LuCo2CmO6 [Pmc21] was studied in r2SCAN+U, where its volume equals 10.5 Å³ per atom.
AuTiZr2 [P42/mmc] was studied in r²SCAN, where its states at Fermi level with spin-orbit coupling equals 0.76 per eV per atom.
Within r²SCAN, NbHfP [Pnma] is found to have a states at the Fermi level of 0.45 per eV per atom.
Within r2SCAN+U shifted to the HSE06 gap, Al3NiLa4O12 [I4/mmm] is found to have a refractive index at 589 nm (across c) of 2.16 and a refractive index at 589 nm (along c) of 2.30.